{"formula": "BP", "sg": "F-43m", "case": "carbon on a phosphorus site at a coherent twin boundary (CTB) on (111), rotational twin, charge state -1", "xc": "HSE06 on r²SCAN geometries (VASP)", "remark": "not checked against measurements; uncertain by about 0.005 eV from the potential step across the fault", "dopant segregation energy at the site closest to the fault plane, taken from the side of the polar fault with the lower dopant energy, negative values meaning segregation is favored [eV]": 0.072, "minimum segregation energy over sites near the planar fault, for the side of the polar fault on which the defect has the lower energy, negative if bound to the fault [eV]": 0.006}
{"formula": "CoSi(100) slab with one Ir atom substituted at the Co site 0.9 Å below its Co/Si-terminated surface", "xc": "rev-vdW-DF2", "remark": "this method missed its lab check on pure metals", "energy of segregation from the corresponding site 4.3 Å deep to this site (negative if favorable) [eV]": -0.52}
{"formula": "one nitrogen atom incorporated on the scandium sublattice in the outermost plane of the scandium-terminated (010) face of ScSi", "case": "unit-cell axes c < a < b, N not retained on the lattice site", "xc": "RPBE on rescaled rev-vdW-DF2 geometries", "remark": "the same calculation in rev-vdW-DF2 missed its lab check on pure metals; metastable, as the impurity lies lower away from the site; reference state: run without spin, though it may be magnetic; reference state: metastable, as the impurity lies lower away from the site", "energy of segregation from the corresponding site 4.8 Å deep to this site (negative if favorable) [eV]": -1.36}
{"formula": "C", "sg": "Fd-3m", "case": "Te on C's site at the intrinsic stacking fault on (111), charge 0", "xc": "r²SCAN (VASP)", "remark": "not checked against measurements; a lower structure may be missing", "E_seg at the site nearest the fault plane, negative for binding [eV]": -1.119, "change in fault energy per 1% of sites, estimated for a dilute random solid solution [mJ/m²]": -49.2}